DFT results

1. Li5Co3O8 in F222, ion: Li, by: vacancy: the learned potential PET-OMat (on structures that it relaxed and DFT didn't) vacancy-mediated Li migration barrier (MLIP) 0.80 eV, ML-potential V_Li diffusion barrier E_mig for transport in all three directions 1.00 eV
2. VSrLiO4 in #82, ion: Li, by: vacancy: the learned potential PET-MAD (on structures that it relaxed and DFT didn't) vacancy-mediated Li migration barrier (MLIP) 2.06 eV, ML-potential V_Li diffusion barrier E_mig for transport in all three directions 2.06 eV
3. Li8GeO6 in P63cm, ion: Li, by: vacancy: the learned potential PET-MAD (on structures that it relaxed and DFT didn't) vacancy-mediated Li migration barrier (MLIP) 0.43 eV, ML-potential V_Li diffusion barrier E_mig for transport in all three directions 0.51 eV
4. AgLi2AsSe4 in #121, ion: Li, by: vacancy, directions: 1: a learned potential (on structures that it relaxed and DFT didn't) vacancy-mediated Li migration barrier (MLIP) 0.44 eV
5. GaLiO2 in #122, ion: Li, by: vacancy: the learned potential PET-MAD (on structures that it relaxed and DFT didn't) vacancy-mediated Li migration barrier (MLIP) 0.77 eV, ML-potential V_Li diffusion barrier E_mig for transport in all three directions 0.77 eV
6. Li4ZrO4 in Cmcm, ion: Li, by: vacancy: the learned potential PET-MAD (on structures that it relaxed and DFT didn't) vacancy-mediated Li migration barrier (MLIP) 0.74 eV, ML-potential V_Li diffusion barrier E_mig for transport in all three directions 0.83 eV